{"compound": "As1 Ga3 In1 P3", "space_group": "Cm, No. 8", "system": "Si_{P} defect (site 2 of 4), on 1 of 12 sublattice sites", "method": "MACE-MPA-0 (machine-learned potential)", "substitution energy [eV]": 1.17}
{"compound": "Heusler MnCu2In", "method": "SCAN+rVV10", "net spin moment [μB/atom]": 1.00, "observed": "saturation moment per atom 0.988 μB (Heusler, 0 K)"}
{"compound": "La3CoGaS7", "space_group": "P63", "system": "neutral S vacancy (site 3 of 3), 24-atom cell", "method": "r²SCAN+rVV10", "total spin magnetic moment of the cell [Bohr magnetons]": 6, "maximum local spin moment [Bohr magnetons]": 2.497}
{"compound": "Rh1 Ta1", "space_group": "Pmma, No. 51", "system": "(001) facet, 14.3 Å thick", "method": "HSE06 hybrid DFT", "vacuum work function [eV]": 4.58}